DFT results

## monoclinic CsRbThBaS4 (P2/m)
HSE results
⟨dNN⟩ (Ba site, 6-fold coordination): 3.138 Å

## monoclinic Sr2BaPbS4 (P2/m)
r²SCAN results
⟨dNN⟩ (Ba site, 6-fold coordination): 3.126 Å

## monoclinic Ba4AsI5 (C2/m)
HSE results
⟨dNN⟩ (Ba site, 6-fold coordination): 3.470 Å